rock-salt SnTe in Fm-3m (uniaxial strain ε = -0.8% along [001]) was studied in hybrid DFT (HSE06), where its calculated energy band gap equals 0.20 eV. When unstrained SnTe (NaCl type, Fm-3m) is measured, the band gap is 0.3 eV.